Computed values

Rh2NiPtGe2 (rhodium nickel platinum germanide) (P-4m2); RPA@r2SCAN; energy of mixing from RhPtGe and RhNiGe in the F-43m structure: 16.05 meV/atom